Computed values

1. AgCu2K3C6 (#12): r²SCAN ΔEf 0.20 eV per atom
2. W2Nb2Si7Ge (I4mm): PBEsol ΔEf -0.47 eV per atom
3. Cd4S2SeTe (#115): PBEsol+D3(BJ) (remark: doubtful: it includes the strain energy of another functional's geometry) ΔEf -0.48 eV per atom
4. TiMoP (Pmmn): MACE-MPA-0 (machine-learned potential) (remark: doubtful: it relaxed to a cell whose proportions differ from the given one's by over 8%) ΔEf -0.77 eV per atom
5. Ga4Rh3Ru (#123): HSE06 ΔEf -0.85 eV per atom
6. Ge2Sn7C (R3m): r²SCAN ΔEf 0.37 eV per atom
7. Ru2PtNi (Pmm2): rSCAN (remark: doubtful: it includes the strain energy of another functional's geometry) ΔEf 0.02 eV per atom
8. Ga2Al2SrS7 (#2): LDA (remark: doubtful: it includes the strain energy of another functional's geometry) ΔEf -1.17 eV per atom
9. GaTiSc2C (#123): LDA (remark: doubtful: it includes the strain energy of another functional's geometry) ΔEf -0.68 eV per atom
10. Y2La3Mg (#123): vdW-DF2 ΔEf -0.01 eV per atom
11. InSi2HS (#156): LDA ΔEf -0.24 eV per atom
12. GaAlZn3CdNa2Se8 (#1): HSE06 ΔEf -0.94 eV per atom
13. InGaAl2P2Sb2 (P2): LDA (remark: doubtful: it includes the strain energy of another functional's geometry) ΔEf -0.21 eV per atom
14. Ba3S2Se (#164): PBEsol ΔEf -2.11 eV per atom
15. Al2NbTi5C4 (#156): LDA (remark: doubtful: it includes the strain energy of another functional's geometry) ΔEf -0.81 eV per atom
16. Ga4BAs5 (#119): PET-OMAD-S (machine-learned potential) ΔEf -0.15 eV per atom